First-principles data

We ran PBEsol on tetragonal Cd$_{2}$ZnGe$_{2}$O$_{7}$ [P$\bar{4}$2$_{1}$m, no. 113] (remark: doubtful) and found that its harmonic mean of the directional hole effective masses is 3.426 mₑ. We ran rVV10 on monoclinic C$_{10}$H$_{4}$Cl$_{2}$N$_{4}$S$_{4}$ [P2$_{1}$/c, no. 14] (remark: doubtful) and found that its harmonic mean of the directional hole effective masses is 1.971 mₑ. We ran r2SCAN+D3(BJ) on orthorhombic lead zinc oxide (PbZn$_{2}$O$_{3}$) [Immm, no. 71] (external pressure of 5 GPa) and found that its harmonic mean of the directional hole effective masses is 0.819 mₑ. We ran PBEsol+U on Cs2CeI6 [P-3m1] and found that its harmonic mean of the directional hole effective masses is 0.900 mₑ. We ran PBEsol on A-type yttrium sesquioxide [P$\bar{3}$m1, no. 164] (under uniaxial strain of -3% in the [11$\bar{2}$0] direction) and found that its harmonic mean of the directional hole effective masses is 0.879 mₑ, its E$_{strained}$ − E$_{unstrained}$ is 3.280 meV per atom and its tension-positive uniaxial stress is -2.594 GPa. We ran SG4 on Ba3SiS [Imma] and found that its harmonic mean of the directional hole effective masses is 0.534 mₑ, its Voigt–Reuss–Hill shear modulus is 10.11 GPa, its Young's modulus (Voigt–Reuss–Hill average) is 27.16 GPa, its Voigt-Reuss-Hill Poisson ratio ν$_{VRH}$ is 0.344 and its polycrystalline longitudinal sound velocity is 3.233 km s⁻¹. We ran rVV10 on triclinic C$_{5}$H$_{9}$NO$_{3}$S [P1, no. 1] and found that its harmonic mean of the directional hole effective masses is 3.050 mₑ. When orthorhombic AgHgSI [Pmma, no. 51] (+2.4% (001) biaxial strain) is calculated with r2SCAN (remark: doubtful), the harmonic mean of the directional hole effective masses is 1.306 mₑ. When monoclinic Pb$_{6}$STe$_{5}$ [C2/m, no. 12] is calculated with GLLB-SC (remark: doubtful), the harmonic mean of the directional hole effective masses is 0.159 mₑ. When trigonal MgZn$_{5}$S$_{5}$Se [P3m1, no. 156] is calculated with mTASK, the harmonic mean of the directional hole effective masses is 0.507 mₑ. When SnGeSTe [Pm] (+3% uniaxial strain along [010]) is calculated with TPSS, the harmonic mean of the directional hole effective masses is 0.238 mₑ. We ran r2SCAN+D3(BJ)-ATM on monoclinic C$_{2}$H$_{8}$NO$_{2}$P [P2$_{1}$/c, no. 14] and found that its harmonic mean of the directional hole effective masses is 2.017 mₑ. When InGaCdO4 [R3m] is calculated with MS2, the harmonic mean of the directional hole effective masses is 1.088 mₑ. When monoclinic C$_{6}$H$_{12}$ [P2$_{1}$/c, no. 14] (external pressure of 3 GPa) is calculated with vdW-DF-cx (remark: doubtful), the harmonic mean of the directional hole effective masses is 2.086 mₑ. We ran PBEsol on Ba5B3O9F [Cm] and found that its harmonic mean of the directional hole effective masses is 3.145 mₑ. We ran PBEsol on γ-tellurium(IV) oxide (+2.25% shear, axes [010] and [100]) and found that its harmonic mean of the directional hole effective masses is 2.997 mₑ, its E$_{strained}$ − E$_{unstrained}$ is 0.685 meV per atom and its stress in shear is 0.644 GPa. When monoclinic Al$_{2}$Se$_{3}$S$_{2}$ [Cm, no. 8] (under uniaxial strain of +2% in the [010] direction) is calculated with PBEsol, the harmonic mean of the directional hole effective masses is 1.167 mₑ, the E$_{strained}$ − E$_{unstrained}$ is 2.604 meV per atom and the tension-positive uniaxial stress is 2.030 GPa. We ran r2SCAN+D3(BJ) on triclinic C$_{16}$H$_{14}$IN$_{3}$S$_{2}$ [P1, no. 1] (external pressure of 4.5 GPa) (remark: doubtful) and found that its harmonic mean of the directional hole effective masses is 6.176 mₑ. We ran rVV10 on monoclinic GeH$_{3}$BCl$_{5}$AsSi [P2$_{1}$/m, no. 11] (external pressure of 1 GPa) and found that its harmonic mean of the directional hole effective masses is 1.460 mₑ. When rhombohedral C$_{6}$H$_{12}$N$_{3}$OP [R3m, no. 160] (external pressure of 8 GPa) is calculated with r2SCAN, the harmonic mean of the directional hole effective masses is 1.834 mₑ. We ran LAK on tetragonal Pb$_{2}$Sn$_{2}$Se$_{3}$Te [P4mm, no. 99] and found that its harmonic mean of the directional hole effective masses is 0.227 mₑ. We ran HSE06+D3(BJ) on triclinic C$_{8}$H$_{7}$BrO$_{2}$ [P$\bar{1}$, no. 2] (remark: doubtful) and found that its harmonic mean of the directional hole effective masses is 3.202 mₑ. When Ca2TeF2 [P-3m1] (-1% biaxial strain in the (11-20) plane) is calculated with r2SCAN (remark: doubtful), the harmonic mean of the directional hole effective masses is 0.626 mₑ. When rhombohedral indium scandium oxide (In$_{3}$ScO$_{6}$) [R$\bar{3}$, no. 148] is calculated with LAK, the harmonic mean of the directional hole effective masses is 2.215 mₑ. When PbZnTe2 [R3m] (+2% biaxial strain in the (0001) plane, other dimensions held) is calculated with LDA, the harmonic mean of the directional hole effective masses is 0.305 mₑ, the E$_{strained}$ − E$_{unstrained}$ is 6.241 meV per atom and the average in-plane stress (tensile positive) is 1.462 GPa. We ran PBEsol on tetragonal Cs$_{2}$GeCl$_{2}$At$_{2}$ [I4/mmm, no. 139] and found that its harmonic mean of the directional hole effective masses is 0.408 mₑ, its Voigt–Reuss–Hill shear modulus is 6.41 GPa, its Young's modulus (Voigt–Reuss–Hill average) is 16.99 GPa, its elastic stiffness constant C$_{11}$ is 37.01 GPa and its elastic stiffness constant C$_{12}$ is 14.81 GPa. When LaTaN2O [P3221] is calculated with AM05, the harmonic mean of the directional hole effective masses is 1.104 mₑ and the energy relative to the Fmmm phase is -25.35 meV per atom. We ran r2SCAN on tetragonal BeCdGe$_{2}$P$_{4}$ [I$\bar{4}$, no. 82] and found that its harmonic mean of the directional hole effective masses is 0.247 mₑ. When Hf2ZrSiS8 [P-42m] is calculated with r2SCAN (remark: doubtful), the harmonic mean of the directional hole effective masses is 1.264 mₑ. We ran PBEsol on CsNaZnS2 [C2/c] and found that its harmonic mean of the directional hole effective masses is 0.784 mₑ. When NO2 [P-1] (at 3 GPa) is calculated with r2SCAN+D3(BJ) (remark: doubtful), the harmonic mean of the directional hole effective masses is 1.125 mₑ. We ran PBEsol+D3(BJ) on Pb2Mg6Se4Te3S [Fmm2] (-1% biaxial strain in the (001) plane) (remark: doubtful) and found that its harmonic mean of the directional hole effective masses is 1.922 mₑ.